Task: estimate the rev-vdW-DF2 on r2SCAN+rVV10 geometries result for one CO molecule in low-density amorphous SiO2 (single-cell bottleneck in a ring containing 8 silicon and 8 oxygen atoms, center-to-nearest-atom distance 2.76 Å in the pristine glass, closest approach 2.85 Å between C and O) (remark: not checked against measurements; the glass is a bond-switching model).
Answer: overall permeation barrier along the optimal minimum-energy path (MEP) through the glass, referenced to the isolated gas species -0.05 eV and overall diffusion barrier along the optimal minimum-energy path (MEP) through the glass, referenced to the lowest-energy site 0.25 eV

Task: estimate the optB88-vdW//rev-vdW-DF2 result for SiF4 adsorbed on Co/Si-terminated CoSi2(110) (remark: the same calculation in rev-vdW-DF2 missed its lab check on binding energies).
Answer: adsorption Gibbs free energy ΔG_ads(T, p) at T = 200 °C and p = 10 Pa, harmonic approximation 0.78 eV, adsorption Gibbs free energy ΔG_ads(T, p) at T = 300 °C and p = 10 Pa, harmonic approximation 0.99 eV and adsorption Gibbs free energy ΔG_ads(T, p) at T = 400 °C and p = 10 Pa, harmonic approximation 1.19 eV

Q: What does transition-state theory with Eckart tunneling on CCSD(T)//ωB97X-D3(BJ) give for the addition reaction RuO4 + H2O → RuO3(OH)2 in the gas phase (remark: not checked against measurements; may be far slower at low pressure; its basis overbinds saddles with such heavy atoms, so the barrier is probably too low)?
A: The log₁₀ of the rate coefficient in cm³ molecule⁻¹ s⁻¹ at 100 °C in the high-pressure limit is -30.6, the log₁₀ of the rate coefficient in cm³ molecule⁻¹ s⁻¹ at 200 °C in the high-pressure limit is -26.9, the log₁₀ of the rate coefficient in cm³ molecule⁻¹ s⁻¹ at 300 °C in the high-pressure limit is -24.3 and the log₁₀ of the rate coefficient in cm³ molecule⁻¹ s⁻¹ at 400 °C in the high-pressure limit is -22.6.

Task: estimate the PBE0-D3(BJ)//ωB97X-D3(BJ) result for the gas-phase ion-pair formation e⁻ + TaCl3(OH) → TaCl2(OH)⁺ + Cl⁻ + e⁻ (remark: not checked against measurements).
Answer: thermochemical threshold Eth(0 K) 7.92 eV

Task: estimate the r2SCAN meta-GGA result for F at the symmetric tilt GB in hcp Ru with boundary plane (10-11) and tilt axis [1-210] (1.52 at/nm² of solute) (remark: this method missed its lab check).
Answer: segregation energy at the most favorable segregation site, referenced to the lowest-energy bulk Ru site (negative means segregation is favorable) -0.73 eV

Task: estimate the HSE06 hybrid DFT result for Li substituting for Hf in monoclinic HfO2 (net spin moment: 1 μB for charge 0, 0 μB for charge -1) (remark: the host also self-traps holes; from an extrapolated curve; such barriers missed their lab check, and real ones can be far lower).
Answer: classical barrier to hole trapping by the defect in charge state -1, from configuration-coordinate curves 0.00 eV and Marcus barrier height for hole trapping at the defect with charge -1 0.00 eV

Q: What does HSE06 on r2SCAN geometries give for an O atom (bonded to 3 In and 1 Zn at 1.95 to 2.29 Å) in amorphous oxide with a metal composition of In:Ga:Zn = 5:1:3 (pristine structure from quench run 1) (remark: such values missed their lab check; a learned potential made the glass)?
A: The ¹⁷O quadrupolar coupling constant C_Q is -2.24 MHz.

Task: estimate the r2SCAN on r2SCAN+rVV10 geometries result for a C atom (bonded to 3 H and Al; one of 2 alike) of intact adsorbed AlMe2Cl on bare (110)-oriented molybdenum surface (adsorption density 0.89 nm⁻²) (remark: at best metastable, as a reacted form is lower).
Answer: ground-state Bader charge of C -0.72 e, C Bader charge (core-hole state, incl. hole charge) -1.39 e and adsorbate Bader electron gain in the core-hole state (overstates charge transfer) 0.59

Task: estimate the r2SCAN+rVV10//PBE0-D3(BJ) result for the gas-phase reaction CH2CHCHCCH2 → CH2CCHCCH + H2 (remark: not checked against measurements).
Answer: molar enthalpy of reaction at 298 K 196.0 kJ/mol

Q: What does RPBE give for Au on Ni's site in MnP-type NiSi [Pnma] (remark: not checked against measurements)?
A: The algebraically smallest eigenvalue of Pij, the elastic dipole tensor (positive if the crystal expands) is 8.3 eV, the P2, elastic dipole tensor eigenvalue with P1 ≤ P2 ≤ P3 (positive for expansion) is 10.7 eV and the elastic dipole tensor, max. principal value (> 0 for expansion) is 10.8 eV.

Task: estimate the ωB97M(2)//PBE0-D3(BJ) result for the gas-phase reaction cyclo[CH2CH2CH2CH2CH2CH2CHCH] → cyclo[CH2CH2CH2CHCHCH2CHCH] + H2 (remark: not checked against measurements).
Answer: molar enthalpy of reaction at 298 K 111.8 kJ/mol

Q: What does harmonic transition-state theory on rev-vdW-DF2 give for HCO* -> CO* + H* on IrSi(011) with Si termination, in the b < a < c setting (remark: this method missed its lab check on barriers)?
A: The base-10 logarithm of the forward reaction rate constant in s⁻¹ at 200 °C is 4.3, the base-10 logarithm of the forward reaction rate constant in s⁻¹ at 300 °C is 6.0, the base-10 logarithm of the forward reaction rate constant in s⁻¹ at 400 °C is 7.2 and the log10 of the backward rate constant in site⁻¹ s⁻¹ at 300 °C and unit coverages is 3.4.

Task: estimate the optB88-vdW//rev-vdW-DF2 result for CCHCHCO* → CHCHC* + CO* on Rh(111) (remark: the same calculation in rev-vdW-DF2 missed its lab check).
Answer: Ea from the adsorbed reactant 0.87 eV

Task: estimate the RPBE result for a 3-atom Co cluster on the bare (001) surface of tetragonal, β-Mo2N-type W2N (most stable structure found, including reactions with the surface) (remark: the same calculation in r2SCAN+rVV10 missed its lab check; it reacts with the surface, and a lower structure may well be missing; its magnetic state differs between methods; the surface is metastable, as it has a lower form).
Answer: island binding energy per atom with respect to well-separated adatoms (> 0 if bound) 0.12 eV, per-atom energy with the bulk metal as zero -0.18 eV and average energy per atom needed to remove all atoms of the cluster from the surface to vacuum as free atoms 4.53 eV

Task: estimate the rev-vdW-DF2 result for Zn in place of one Nb atom 0.7 Å below the Si-terminated NbSi2(10-12) surface.
Answer: z(Zn) − z(top atoms of clean surface) -0.46 Å, Zn off-centering distance 0.34 Å, distance from the zinc atom to its nearest silicon neighbor 2.62 Å, distance from the zinc atom to its nearest niobium neighbor 3.10 Å, q_Bader(Zn) 0.24 e and largest atomic displacement in the host lattice 0.90 Å

Q: What does HSE06 on r2SCAN geometries give for a Zn atom (bonded to 4 O; 2.89 Å from the defect) at an O vacancy (charge 0; the missing O was bonded to 2 In and 1 Zn; nearest metals In at 1.8 Å, In at 1.8 Å, Zn at 2.9 Å, Zn at 3.4 Å and Ga at 3.6 Å) in amorphous InGaZnO4 (remark: such values missed their lab check; a learned potential made the glass)?
A: The ⁶⁷Zn NQCC (C_Q) is -19.2 MHz.

Task: estimate the LC-ωPBE-D3(BJ)/SMD//B3LYP-D4 with no outer waters result for the aqueous conversion of [MoOF(OH)3]⁻ (distorted square pyramidal, doublet) to [MoOF(OH)3(H2O)]⁻ (octahedral, doublet) (H₂O(l) used to balance the equation) (remark: not checked against measurements).
Answer: standard Gibbs energy change at 25 °C 18.9 kJ/mol

Task: estimate the HSE06 on r2SCAN geometries result for a Ga atom (bonded to 4 O; 3.27 Å from the defect) at an O vacancy holding one H (charge -1; as H on metal; the missing O was bonded to 2 Ga and 1 Zn; nearest metals Ga at 1.9 Å, Zn at 1.9 Å, Ga at 2.4 Å, Zn at 3.2 Å and Ga at 3.3 Å) in amorphous Ga-Zn-O with Ga:Zn = 1:1 (remark: such values missed their lab check; a learned potential made the glass; metals trap two of the electrons, and in HSE06 such forms are almost never as stable as charge +1).
Answer: quadrupole interaction constant C_Q of the ⁷¹Ga nucleus 14.0 MHz

Q: What does r2SCAN molecular dynamics give for the recoil ejection of SiCl from the surface of OH/H-terminated Si(100)-(2×1) (one of each per dimer, all OH on the same side of the row) after replacement of 3.4 OH per nm² by Cl (single 10.19 eV recoil event, entire SiCl fragment knocked perpendicularly away from the surface, initially held by 3 Si–Si bonds with its Si atom 1.95 Å lower than the highest atom, lateral cell area 1.18 nm², 0 K)?
A: The net spin moment inside the atomic spheres of the SiCl at 9.44 fs is 0.00 μB, the net spin moment inside the atomic spheres of the SiCl at 19.54 fs is 0.00 μB, the net spin moment inside the atomic spheres of the SiCl at 32.53 fs is 0.00 μB, the net spin moment inside the atomic spheres of the SiCl at 47.57 fs is 0.00 μB, the net spin moment inside the atomic spheres of the SiCl at 65.17 fs is 0.00 μB and the net spin moment inside the atomic spheres of the SiCl at 84.97 fs is 0.00 μB.

Q: What does PBEsol on HSE06 geometries give for N at an interstitial site in 3C-CSi (3C polytype, charge 0, spin 1/2, about C2v symmetry, nucleus: Si with 4 C at 1.79 to 1.90 Å, 1.79 Å from the atom with the most spin, mean of 2 alike)?
A: The integrated spin magnetization in the atom's Voronoi volume is 0.014 electrons.

Q: What does LC-ωPBE-D3(BJ)/SMD//B3LYP-D4 with no outer waters give for the aqueous equilibrium [Fe(CN)4(H2O)2]²⁻ + CN⁻ ⇌ [Fe(CN)5(H2O)]³⁻ + H2O (ligand, in any protonation state: cyanide) (remark: the same calculation in ωB97M-V/SMD missed its lab check; the method's mean absolute error on like measurements is 8.8 log units; a species may have a lower form)?
A: The log10 of the association constant at 25 °C is 11.9.

Q: What does HSE06 on r2SCAN geometries give for a Ga atom (bonded to 5 O; to 6 O without the defect; 3.56 Å from the defect) at interstitial H (charge -1; as H on metal; nearest metals In at 1.8 Å, In at 2.5 Å, In at 2.9 Å, Zn at 3.3 Å and Zn at 3.5 Å) in amorphous oxide with a metal composition of In:Ga:Zn = 4:1:1 (remark: such values missed their lab check; a learned potential made the glass; usually not the lowest form at this charge; includes a lasting rearrangement of the glass)?
A: The quadrupole interaction constant C_Q of the ⁷¹Ga nucleus is -19.2 MHz.

Task: estimate the DFT (PBEsol) result for Y-doped monoclinic Hf0.5Zr0.5O2 (P21/c) with Y on 6.25% of cation sites and charge-compensating vacancies on 1.56% of O sites (lattice-matched to the polar phase's (001) plane under +2% biaxial strain, own minimum-energy orientation, cation disorder from a single Hf15Zr15Y2O63 SQS) (remark: not checked against measurements).
Answer: ΔE relative to the polar Pca2_1 film -77.2 meV per formula unit

Task: estimate the HISS result for a 2Si+1Ga-backed N dangling-bond trap near Si3N4 on polar-face GaN (1.4 Å into the amorphous Si3N4 from interface 1, the Ga face, (0001), of GaN against Si3N4, Fermi level at the VBM of GaN, against H2 molecules) (remark: one site in one model; not checked against measurements).
Answer: formation energy of the charge state 0 defect from the hydrogen-passivated site 2.81 eV and formation energy of the charge state -1 defect from the hydrogen-passivated site 3.78 eV

Task: estimate the PBE0-D3(BJ)/SMD//B3LYP-D4 result for the aqueous cleavage of the Si-O bond of Si(OSiH3)F2-OSiH3 (a cluster model of SiO2) by water (helped by acetic acid) (explicit solvation by 3 further H2O, 1 mol dm⁻³ etchant, by an associative mechanism) (remark: this method missed its lab check; the change with temperature is unreliable).
Answer: decadic logarithm of the Eyring–Polanyi rate per bond in s⁻¹ at 80 °C with etchant at 1 mol dm⁻³ 3.8

Task: estimate the RPBE + Boltzmann transport with electron-phonon scattering result for hcp Re [P6_3/mmc] (remark: the same calculation in r2SCAN missed its lab check on Hall coefficients for a constant mean free path; the lattice has imaginary phonons at 295 K in one or more functionals).
Answer: ordinary RH at 295 K (H ∥ a, low-field limit, negative if electron-like) 2.04 ×10⁻¹⁰ m³/C, normal Hall coefficient at 295 K in a weak magnetic field parallel to c (negative for n-type conduction) 2.52 ×10⁻¹⁰ m³/C, ordinary RH at 295 K (low-field limit, directional average, negative if electron-like) 2.20 ×10⁻¹⁰ m³/C and Hall mobility μH limited by electron-phonon scattering (T = 295 K, from orientationally averaged quantities) 15 cm²/Vs

Q: What does r2SCAN meta-GGA give for Al0.67Sc0.33N in the NaCl (B1) structure containing 12.5% indium on the metal sites (no applied stress, one SQS realization with cell contents Al26Sc16In6N48) (remark: the same calculation in r2SCAN+rVV10 missed its lab check)?
A: The total energy relative to the wurtzite structure is 217.0 meV per formula unit.

Task: estimate the r2SCAN with semicore states result for a Zn atom (bonded to 4 O at 1.89 to 2.00 Å) in amorphous In-Ga-Zn oxide (In:Ga:Zn = 1:1:2) (defect-free, quenched sample 3) (remark: such values missed their lab check; a learned potential made the glass; the sign means little, as η is near 1).
Answer: ⁶⁷Zn NQCC (C_Q) 15.6 MHz

Q: What does scalar-relativistic Hartree-Fock give for an isolated neutral B–Cl atom pair (ΔE = E_pair − ΣE_atom, lowest electronic state identified) (remark: not checked against measurements)?
A: The pair interaction energy at an interatomic distance of 0.3 Å is 927.8 eV, the pair interaction energy at an interatomic distance of 0.35 Å is 646.0 eV, the pair interaction energy at an interatomic distance of 0.4 Å is 461.8 eV, the pair interaction energy at an interatomic distance of 0.45 Å is 339.4 eV, the pair interaction energy at an interatomic distance of 0.5 Å is 256.6 eV and the pair interaction energy at an interatomic distance of 0.6 Å is 158.6 eV.

Task: estimate the HSE06 hybrid DFT result for Al_Ga-H complex near the a-Al2O3/a-InGa3Zn2O8 interface (2.1 Å deep in a-InGa3Zn2O8, measured from interface 1) (remark: one site in one model).
Answer: total spin moment in charge state +1 0.00 μB

Q: What does PBEsol on HSE06 geometries give for H at an interstitial site in zinc blende AsGa (charge 0, spin 1/2, about C3v symmetry, nucleus: As with 4 Ga at 2.44 to 2.45 Å, 8.54 Å from the atom with the most spin, mean of 3 alike) (remark: this charge is never the stable one; the isotropic part lacks core polarization; in a test radical the isotropic part was over 25% off the all-electron value)?
A: The ⁷⁵As isotropic hyperfine coupling constant a_iso is 61.5 MHz and the b(⁷⁵As) (anisotropic hf term, A∥ = a + 2b) is 2.48 MHz.

Task: estimate the rev-vdW-DF2 on r2SCAN+rVV10 geometries result for one nickel atom on free-standing monolayer 1H-MoSe2 with a vacancy of one molybdenum and three of its selenium neighbours (cut from the upper face) (remark: the same calculation in r2SCAN+rVV10 missed its lab check; the top is a crossing of two electronic states).
Answer: relative energy of the permeation transition state (reference: isolated atom) -5.03 eV and energy relative to an adatom on the pristine sheet at the transition state for passing through -2.02 eV